Simulation summary

Crystal, Space group, Theory, Remark, ΔH_f [eV/atom]
SrCaAs4O8, "Cm, #8", DFT (LDA), doubtful: it includes the strain energy of another functional's geometry, -2.03